Calculated properties

HSE03 predicts that Zr4GaGeC2 [P-6m2] has a minimum optical phonon frequency ω_min at the Γ point (imaginary modes negative) of 73.09 1/cm. PET-OMAD-S+D3(BJ) (machine-learned potential) gives ZrSn2S3Se3 [P3m1] a minimum optical phonon frequency ω_min at the Γ point (imaginary modes negative) of 28.80 1/cm. DFT (r2SCAN) predicts that RuIn3 [P42/mnm] has a minimum optical phonon frequency ω_min at the Γ point (imaginary modes negative) of 48.26 1/cm. hybrid DFT (HSE06) gives Cd5Se3Te2 [Imm2] a minimum optical phonon frequency ω_min at the Γ point (imaginary modes negative) of 32.70 1/cm. SevenNet-0 (machine-learned potential) gives CuScSi2O6 [R32] a minimum optical phonon frequency ω_min at the Γ point (imaginary modes negative) of -145.6 1/cm. hybrid DFT (HSE06) gives K2Ag2ThS4 [C2/m] (+1.6% uniaxial strain along [100]) a minimum optical phonon frequency ω_min at the Γ point (imaginary modes negative) of 56.65 1/cm. DFT (PBEsol) predicts that VAl2F4 [I4/mmm] has a minimum optical phonon frequency ω_min at the Γ point (imaginary modes negative) of 75.64 1/cm. DFT (r2SCAN) predicts that CoNi5 [P4/mmm] (+1.6% uniaxial strain along [110], other dimensions held) has a minimum optical phonon frequency ω_min at the Γ point (imaginary modes negative) of 109.4 1/cm. DFT (PBEsol) gives CoCu5 [P4/mmm] (+2.25% uniaxial strain parallel to [001]) a minimum optical phonon frequency ω_min at the Γ point (imaginary modes negative) of 86.21 1/cm. DFT (PBEsol) predicts that Ni2ScGe2 [I4/mmm] has a minimum optical phonon frequency ω_min at the Γ point (imaginary modes negative) of 96.09 1/cm, a basal-plane resistivity due to electron-phonon scattering at 300 K of 33.52 uOhm cm, a ρc (phonon-limited, 300 K) of 17.83 uOhm cm, a λe-ph of 0.493 and an electron mean free path λ (300 K) of 4.354 nm. SOGGA gives Ag2ZnPbS4 [I-4] ((001) biaxial strain, ε = -1.5%) (remark: doubtful: differences from other cells or methods may come from unequal k-meshes, smearings or other settings) a minimum optical phonon frequency ω_min at the Γ point (imaginary modes negative) of 29.46 1/cm. r2SCAN+rVV10 gives CaMgTl2I6 [Pm] a minimum optical phonon frequency ω_min at the Γ point (imaginary modes negative) of 23.73 1/cm.